tetragonal Na2GeMoN4 (I-4, no. 82), uniaxially strained by -0.8% along [001] / M06 / computed band gap: 3.75 eV
trigonal Cd2Pb4Se5Te (P-3m1, no. 164), +1.5% (0001) biaxial strain / HSE06 / strain normal to the (0001) plane: -1.460 %